1. Zr2Cu (31-1) surface (space group C2/m): r²SCAN work function 3.81 eV
2. ZrPdAs (space group Pmmn): r²SCAN formation energy -1.00 eV/atom
3. Ag2BeGeS4 (space group I-4): DD-r2SCANH with spin-orbit coupling computed band gap 2.98 eV
4. DyCoSi (space group Pnma): r²SCAN shear modulus 62 GPa, Young's modulus 153 GPa
5. brownmillerite Sr2In2O5 (space group Ima2), Ag on In's site: the study of a defect (r2SCAN, against HSE06's band edges) defect's formation energy in mid-gap, under the growth that favours it 1.22 eV
6. Sr3MgGe2O8 (010) surface (space group C2/c): r²SCAN surface energy 1.09 J/m2
7. BiB31N32 (space group Imm2): HSE06+D3 (remark: the magnetic order is undecided) largest atomic moment 0.18 μB, magnetisation 0.04 T
8. Sc2IrCd (space group Pmmm): r²SCAN surface energy of the lowest termination of the easiest face 1.02 J/m², work function of the lowest termination of the easiest face 3.61 eV